Simulation summary

We ran r²SCAN+D3(BJ) on a sheet of ScOBr [Pmmn] (3 layers) and found that its E$_{vac}$ − E$_{VBM}$ is 7.61 eV.
We ran HSE06+D3(BJ) on a nanosheet of VOF$_{3}$ [#14] (number of layers: 2) and found that its E$_{vac}$ − E$_{VBM}$ is 11.33 eV.
When the (010) surface of La2YScO6 [P21/c] (11.8 Å film) is calculated with TASK, the E$_{vac}$ − E$_{VBM}$ is 5.28 eV.
When VGaO$_{3}$(0 1 0) [#63] (18.1 Å thin film) is calculated with r2SCAN (remark: not the ground state; doubtful: the cells may be in different spin or electronic states, so their differences needn't come from the stated change), the E$_{vac}$ − E$_{VBM}$ is 3.97 eV.
When In$_{2}$AlP$_{3}$(1 1 0) [#36] (8.0 Å thin film) is calculated with r2SCAN, the E$_{vac}$ − E$_{VBM}$ is 5.77 eV.
We ran r²SCAN+D3(BJ) on a nanosheet of Ga$_{2}$SnI$_{6}$ [#146] (1L) and found that its E$_{vac}$ − E$_{VBM}$ is 6.17 eV.
When a sheet of PtNiS4 [P2/m] (1 layer) is calculated with rMS-RPBEl, the E$_{vac}$ − E$_{VBM}$ is 6.07 eV.
When a nanosheet of In$_{2}$ZrSe$_{3}$ [#11] (1L) is calculated with rVV10, the E$_{vac}$ − E$_{VBM}$ is 4.28 eV.
We ran HISS on the (11-20) surface of Ba4SSe3 [R-3m] (11.5 Å film) and found that its E$_{vac}$ − E$_{VBM}$ is 4.52 eV.
We ran mBEEF on AcCN$_{2}$F(0 1 0) [#11] (12.3 Å thin film) and found that its E$_{vac}$ − E$_{VBM}$ is 4.95 eV.
When the (010) surface of Cs2BaCd2Te4 [C2/m] (9.4 Å film) is calculated with SCAN+rVV10, the E$_{vac}$ − E$_{VBM}$ is 3.98 eV.
When K$_{2}$TlBr$_{3}$(0 0 1) [#71] (13.9 Å thin film) is calculated with HSE12, the E$_{vac}$ − E$_{VBM}$ is 5.76 eV.